Calculated properties

PBEsol predicts that a (100)-oriented K4H3F surface in #139 (13.7 Å film) has an ionization potential of 3.76 eV.
r2SCAN gives the (110) surface plane of SrV2O6 (strontium metavanadate) in #12 (13.4 Å film) (remark: doubtful: the cells may differ in a second way, such as a distortion that only some of them made, so their differences needn't come from the stated change) an ionization potential of 6.90 eV.